Calculated properties

| compound | symmetry | case | functional | remark | ε(0) | experimental value |
|---|---|---|---|---|---|---|
| Ba2GaNbO6 | Fm-3m | - | DFT (r2SCAN) | - | 32.9 | - |
| rhombohedral Li2AgInCl6 | R3 | - | DFT-PBEsol | - | 10.5 | - |
| monoclinic RbKTe5 | Cm | - | DFT (r2SCAN) | doubtful | 22.2 | - |
| orthorhombic K3H2F | Immm | - | DFT (r2SCAN) | - | 6.6 | - |
| chalcopyrite AgAlS2 | I-42d | - | DFT (r2SCAN) | - | 7.6 | - |
| InAu2AsS4 | P1 | - | DFT (r2SCAN) | - | 10.3 | - |
| orthorhombic magnesium ditelluride | Pnnm | - | DFT-PBEsol | doubtful | 14.7 | - |
| Sr2AsBr | C2/m | - | DFT-PBEsol | - | 13.1 | - |
| zinc-blende aluminum phosphide | F-43m | applied [110]–[001] shear of +4.5% | DFT (r2SCAN) | - | 9.5 | unstrained AlP (zincblende, F-43m): static permittivity 9.8 (298 K) |
| hexagonal SrCaOTe | P63mc | - | DFT-PBEsol | - | 11.4 | - |
| ZnAlNO | Pmc21 | - | r²SCAN+D3(BJ)-ATM | - | 8.9 | - |
| KBiSe2 | R3m | at 4.5 GPa | DFT-PBEsol | - | 24.1 | - |
| rhombohedral RaSrSeTe | R3m | - | DFT (r2SCAN) | - | 11.5 | - |
| trigonal Ga6N5As | P31m | - | DFT-PBEsol | doubtful | 13.0 | - |
| triclinic Rb2ScInI2Br4 | P-1 | - | DFT (r2SCAN) | - | 13.4 | - |
| trigonal BaTiAs2O8 | P-3 | - | DFT-PBEsol | - | 19.7 | - |
| rhombohedral CdMgSSe | R3m | - | DFT (r2SCAN) | - | 7.9 | - |
| Ba2ZrPbO6 | Fm-3m | - | DFT (r2SCAN) | - | 37.1 | - |
| monoclinic HfSn3O8 | Pm | - | DFT (r2SCAN) | - | 9.5 | - |
| rhombohedral RaSrBr4 | R-3m | - | DFT (r2SCAN) | - | 8.1 | - |
| monoclinic Sc4S2TeSeH4 | C2/m | - | DFT (r2SCAN) | doubtful | 23.9 | - |
| orthorhombic TaNbAs2O10 | Amm2 | in the unit cell of TaNbV2O10 | DFT-PBEsol | - | 17.0 | - |
| monoclinic Sr2HfPtO6 | C2/m | +1.5% biaxial strain parallel to (001) | DFT (r2SCAN) | - | 19.9 | - |
| hexagonal potassium aluminate | P63/mmc | - | DFT-PBEsol | - | 9.4 | - |